Task: estimate the vdW-DF2 result for PtS$_2$Cl$_2$ (space group C2/m) (remark: doubtful: it includes the strain energy of another functional's geometry).
Answer: formation enthalpy -0.44 eV atom⁻¹

Task: estimate the MS1 result for Nb$_2$W$_3$MoC$_6$ (space group Pmm2) (remark: doubtful: it includes the strain energy of another functional's geometry).
Answer: formation enthalpy -0.05 eV atom⁻¹

Task: estimate the hybrid DFT (HSE06) result for Zn$_2$SnSe$_3$S (space group Cm).
Answer: formation enthalpy -0.65 eV atom⁻¹

Q: What does PET-OMat-S (machine-learned potential) give for CsRb$_3$KNaAs$_2$ (space group P3m1)?
A: The formation enthalpy is -0.29 eV atom⁻¹.